Calculated properties

PBEsol predicts that NaPbIrH₆ [F-43m] (remark: doubtful) has a hole eff. mass (directional harmonic avg.) of 2.223 m_0. PBEsol gives Mn₂Ge [P6₃/mmc] an electronic density of states near the Fermi level (within about 0.4 eV) of 0.958 states/eV per atom, a spin polarisation near the Fermi level of -11.92 % and a max. atomic spin moment m_s of 2.158 μB. LDA gives NaAgZnSnS₄ [I-4] a compression modulus of 56 GPa. r2SCAN+SOC predicts that the Heusler ZrNi₂Ga (110) surface [Fm-3m] (8.5 Å thick) has a surface energy γ of 1.7 J/m2. HSE06 predicts that the Ni₃GeSi (11-20) surface [P-6m2] (7.6 Å thick) has a computed E_gap of 0.0 eV. LDA predicts that Pd₅Zn₆ [C2/m] has an electronic density of states near the Fermi level (within about 0.4 eV) of 0.300 states/eV per atom. LDA gives LaYNb₂O₈ [I-4] (remark: doubtful: it includes the strain energy of another functional's geometry) a formation enthalpy of -3.5 eV per atom. r2SCAN gives the titanium(II) selenide (110) surface [Pnma] (9.0 Å thick) a work function of 4.0 eV. HSE06 predicts that Pt6SiGe [I-42m] has a computed E_gap of 0.0 eV. r2SCAN gives a Li-for-Zn substitution (Li_Zn) (site 1 of 3) in CaZn₇O₈ [P3m1] (7.14% Li doping) a cell length a of 6.597 angstrom, a c lattice constant of 5.251 angstrom, a mean dopant-site bond length (CN = 4) of 2.032 angstrom and a relative change in mean atomic volume of -0.855 %. Experimentally, BN (F-43m) has a refractive index of 2.117 (zincblende, visible range). SCAN predicts that BN [F-43m] has a strong-absorption onset (α = 10 μm⁻¹) of 9.505 eV, a reflectance (589 nm) of 12.34 %, a refractive index n (λ = 589 nm) of 2.083, a k (589 nm) of 0.000, a refractive index n (λ = 193 nm) of 2.311 and a k (193 nm) of 0.000. BEEF-vdW predicts that the TiCo₃Al₂ (010) surface [Cmmm] (12.2 Å thick) has a magnetic moment per atom of 0.0 μB/atom. r2SCAN gives the La₄YSe₅ (110) surface [I4/mmm] (8.9 Å thick) a computed E_gap of 0.0 eV. r2SCAN gives the B-tantalum(V) oxide (001) surface (8.0 Å thick) an ionization potential of 8.7 eV. r2SCAN predicts that a Mn-for-Ta substitution (Mn_Ta) in TaNbWMo [Cmm2] (1 out of 9) has an electronic density of states near the Fermi level (within about 0.4 eV) of 0.623 states/eV per atom. MVS gives a 2D slab of TlCuS [P4/nmm] (2-layer-thick film) a computed E_g (direct) of 1.231 eV. HSE06 predicts that a neutral Se vacancy (V_Se) (site 1 of 5) in SnGe₇Se₇Te [Pmm2] (32-atom supercell, elemental reference states) (remark: doubtful: it includes the strain energy of another functional's geometry) has a formation enthalpy of 2.9 eV. vdW-DF predicts that the AlGeO₃ (10-10) surface [P-31m] (12.6 Å thick) (remark: doubtful: it includes the strain energy of another functional's geometry) has a surface energy γ of 1.4 J/m2. r2SCAN gives Be₂CdHgTe₄ [I-4] a cell length a of 6.164 angstrom and a c lattice constant of 11.86 angstrom. PBEsol predicts that the MoZnInF₆ (11-20) surface [P312] (11.0 Å thick) has a magnetic moment per atom of 0.3 μB/atom. PBEsol predicts that a neutral O vacancy in Fr2MoOCl5 [I4mm] (36-atom cell) (remark: doubtful: the cell isn't fully relaxed) has a total magnetic moment per cell of 5.925 μB and a max. atomic spin moment m_s of 1.951 μB. SevenNet-0 (machine-learned potential) predicts that a neutral Mo-on-W antisite (Mo_W) in WMo₂Ru₅ [Fmm2] (32-atom supercell, elemental reference states) has a formation enthalpy of 0.1 eV. r2SCAN predicts that a neutral Hf-on-Cu antisite (Hf_Cu) in MgHfCuZn [F-43m] (32-atom supercell) has an average nearest-neighbor outward relaxation at the defect site of 0.134 angstrom and a maximum host-atom displacement of 0.164 angstrom. SOGGA11 predicts that Zn substituting for Ag (site 2 of 2) in Mg4Ag3Ga [P4/mmm] (1 in 12) (remark: doubtful) has an electronic density of states near the Fermi level (within about 0.4 eV) of 0.349 states/eV per atom. HSE06+D3 predicts that SnPt₂Se₆ [P-31m] has a computed E_gap of 1.4 eV. N12 gives La₂Hf₂O₅Se₂ [I4/mmm] (remark: doubtful: it includes the strain energy of another functional's geometry) a formation enthalpy of -3.1 eV per atom. r2SCAN predicts that neutral O at an interstitial site (Oᵢ) in WV₃SeTe₇ [Cm] (36-atom supercell, elemental reference states) (remark: doubtful: it includes the strain energy of another functional's geometry) has a formation enthalpy of -1.4 eV. PBEsol predicts that the Rb₂PtAs₂ (100) surface [Cmcm] (6.6 Å thick) has a conduction band minimum below the vacuum level of 1.2 eV. WC gives Ti2Ag [I4/mmm] an electronic density of states near the Fermi level (within about 0.4 eV) of 0.832 states/eV per atom. PBEsol predicts that Co₂Pd₂Ni₃ [Imm2] has an average volume per atom of 12 Å³/atom. HSE06 gives the Cs₂PbBrI₃ (001) surface [Immm] (9.5 Å thick) a conduction band minimum below the vacuum level of 2.9 eV. HSEsol gives a slab cut parallel to the (110) plane of Ta₅W₄Ru (ca. 9 Å thick, outermost ruthenium exchanged for copper) a work function of 4.9 eV.